{"compound": "CGe₄Si", "space_group": "I4̄m2", "system": "substitutional Sb impurity at the Ge site (next to 2 C and 2 Ge), 1 in 20", "method": "PBEsol", "mean density of states in a window of roughly ±0.4 eV centred on EF [states/eV per atom]": 0.170}